Computed values

V_O–F complex near the SiO₂/polar GaN interface, 1.4 Å into the amorphous SiO2 from interface 2, the N face, (000-1), of GaN against SiO2 by r²SCAN (remark: one site in one model; includes a wider rearrangement of the stack; not checked against measurements) -> energy gained by binding F, relative to interstitial F 4.2 Å into a-SiO₂, for E_F at the GaN valence-band edge 1.68 eV, E_bind(F) referenced to F interstitial 4.2 Å deep in a-SiO₂, E_F = (E_V + E_C)/2 of GaN, positive for binding 1.68 eV